Q: What does r2SCAN+rVV10 give for tetragonal (P42/nmc) HfO2 with Mg on 3.12% of the cation sites and compensating vacancies on 1.56% of the O sites (clamped to the polar phase's (111) plane at 0% biaxial strain, in its own lowest orientation, one quasi-random Hf31MgO63 cell) (remark: the tetragonal cell is distorted, and is tetragonal only on average)?
A: The mean Bader charge on Mg atoms is 1.77 e, the mean Bader charge on Hf atoms is 2.73 e and the mean Bader charge on O atoms is -1.37 e.

Task: estimate the r2SCAN+rVV10 result for P42/nmc-phase ZrO2 whose cation sites are 3.12% Mg and whose O sites are 1.56% vacant, the vacancies compensating the dopant (Zr31MgO63 SQS supercell, one configuration, matched to the polar phase's (111) plane at 0% biaxial strain, own lowest-energy orientation).
Answer: mean Bader charge on Mg atoms 1.77 e, mean Bader charge on Zr atoms 2.69 e and mean Bader charge on O atoms -1.35 e

Task: estimate the r2SCAN+rVV10 result for magnesium-doped Hf0.5Zr0.5O2, monoclinic P21/c polymorph, 3.12% cation-site substitution, 1.56% of O sites vacant as compensation (Zr16Hf15MgO63 SQS supercell, one configuration, matched to the polar phase's (001) plane at +1% biaxial strain, own lowest-energy orientation).
Answer: mean Bader charge on Mg atoms 1.77 e, mean Bader charge on Hf atoms 2.72 e, mean Bader charge on Zr atoms 2.68 e and mean Bader charge on O atoms -1.36 e

Task: estimate the r2SCAN+rVV10 result for wurtzite ZnO with Mg on 66.7% of the cation sites ((0001) film at 0% biaxial strain, one quasi-random Mg32Zn16O48 cell).
Answer: mean Bader charge on Mg atoms 1.73 e, mean Bader charge on Zn atoms 1.27 e and mean Bader charge on O atoms -1.58 e

Q: What does r2SCAN+rVV10 give for magnesium-doped HfO2, monoclinic P21/c polymorph, 6.25% cation-site substitution, 3.12% of O sites vacant as compensation (Hf30Mg2O62 SQS supercell, one configuration, matched to the polar phase's (001) plane at 0% biaxial strain, own lowest-energy orientation)?
A: The mean Bader charge on Mg atoms is 1.77 e, the mean Bader charge on Hf atoms is 2.71 e and the mean Bader charge on O atoms is -1.37 e.